Computed values

At the PW91 level, tetragonal ordered Zr$_{0.5}$Ti$_{0.5}$Se$_2$ (space group I$\bar{4}$m2) shows a density of states within about 0.2 eV of the Fermi energy of 0.193 states/eV per atom.